When the recoil ejection of Si(OH) from the surface of β-Si3N4(0001) with OH and NH coverages of 6.0 and 6.0 nm⁻² (22.09 eV of recoil energy imparted along the outward normal to the entire Si(OH) moiety, attached via 3 Si–N bonds with its Si lying 1.31 Å beneath the topmost atom, 1.50 nm² simulation cell, 0 K, single run) is calculated with r²SCAN molecular dynamics, the m(Si(OH)) within the atomic spheres at t = 59.42 fs is 0.01 Bohr magnetons, the m(Si(OH)) within the atomic spheres at t = 72.65 fs is 0.02 Bohr magnetons and the m(Si(OH)) within the atomic spheres at t = 87.98 fs is 0.16 Bohr magnetons.